First-principles data

Task: estimate the HSE06 result for a Mn-on-Si substitution (Mn_Si) in amorphous Si–N (42.9 at.% Si and 57.1 at.% N) (remark: this method failed its lab check in oxides; a learned potential made the glass).
Answer: standard deviation over sites of the transition level above valence band (+1/0) 0.35 eV, standard deviation over sites of the transition level above valence band (0/-1) 0.25 eV and standard deviation over sites of the transition level above valence band (-1/-2) 0.19 eV